First-principles data

monoclinic La5Au2 in C2/c
functional: DFT (r2SCAN)
elastic shear modulus: 13 GPa
Young's modulus of elasticity: 35 GPa

cubic MgIn3 in Pm-3m
functional: r2SCAN+rVV10
volume: 24 Å3/atom

tetragonal Nb3Mo5 in P4/mmm
functional: DFT (r2SCAN)
elastic shear modulus: 100 GPa
Young's modulus of elasticity: 262 GPa

pyrochlore lutetium titanate
functional: HSEsol
ΔEf: -3.6 eV atom⁻¹

tetragonal Ta2MoBe2 in P4/mbm, (001)-oriented surface
functional: DFT (r2SCAN)
γ_surf: 3.4 J m-2

rhombohedral Ca3Rh7B2 in R-3m
functional: DFT (r2SCAN)
γ (most stable face and termination): 1.14 J m-2
Φ (lowest-energy face, lowest-energy termination): 2.23 eV

tetragonal HfZr2N4 in I-42d, neutral nitrogen monovacancy (VN)
functional: DFT (r2SCAN)
change in net magnetic moment per vacancy: 0.00 Bohr magnetons

Hg15Cd16MoO16Se16 in P1
functional: DFT (r2SCAN)
bulk modulus B0: 59 GPa

monoclinic Tc3Sb4 in C2/m
functional: DFT (r2SCAN)
elastic shear modulus: 68 GPa
Young's modulus of elasticity: 170 GPa

monoclinic MnFeB in C2/m
functional: DFT (r2SCAN)
volume: 9 Å3/atom

perovskite calcium hafnate
functional: DD-RSH-CAM
calculated DD-RSH-CAM band gap: 7.61 eV

orthorhombic Mn5GeSi2 in Cmcm
functional: r2SCAN+rVV10
ΔEf: -0.3 eV atom⁻¹

monoclinic LiAl2Te3I in Cm
functional: r2SCAN+rVV10
density: 4.19 g cm⁻³
E_hull (compound itself excluded from the hull): 20 meV/atom
E_coh: 3.33 eV atom⁻¹

monoclinic ZnBeSi2N4 in Pc, (010)-oriented surface, against: TiO2
functional: HSE06, as a correction to r2SCAN+rVV10
remark: about 0.4 eV less on a face of like energy
HSE06-calculated ionization energy (IE): 7.32 eV
depth of the HSE06 conduction band minimum below the vacuum level: 1.08 eV

tetragonal Hf2MoAl in P4/mmm
functional: DFT (r2SCAN)
ΔEf: -0.3 eV atom⁻¹

Rb2HgF4 in I4/mmm, (001) surface
functional: DFT (r2SCAN)
ionization potential: 5.4 eV

hexagonal GdGa2 in P6/mmm
functional: DFT (r2SCAN)
bulk modulus B0: 80 GPa

tetragonal Cu5Ga9Se16 in P-4m2, (100)-oriented surface
functional: DFT (r2SCAN)
remark: may be polar
γ_surf: 0.5 J m-2

orthorhombic BaMg7Cd24Te32 in Fmm2, (010)-oriented surface
functional: DFT (r2SCAN)
γ_surf: 0.3 J m-2

6H-silicon carbide
functional: derived from a search for surface states (r2SCAN)
remark: may differ on a face or cut of like energy
surface-to-bulk band gap ratio (semilocal DFT): 47 %

Mg2SeS in P-4m2, (112) surface
functional: DFT (r2SCAN)
γ_surf: 0.6 J m-2

monoclinic AgSbBr4 in P2/c
functional: hybrid DFT (HSE06)
calculated minimum direct band gap: 3.04 eV

perovskite SrIrO3 in Pnma
functional: DFT (r2SCAN)
elastic shear modulus: 64 GPa
Young's modulus of elasticity: 172 GPa

cubic PdCu3Ga8 in Pm-3m
functional: MS2
volume: 16 Å3/atom